Q: What does PBEsol+D3(BJ) give for antiperovskite Sr3SnO [Pm-3m]?
A: The calculated E_LUMO − E_HOMO is 0.000 eV.

Q: What does hybrid DFT (HSE06) give for an In_{Pd} center (next to 4 Cu, 7 Pd and 3 Ti) in TiPd7Cu4 [P-3m1] (3.57% In-doped)?
A: The N(E) within ~0.4 eV of E_F is 0.340 states/eV per atom.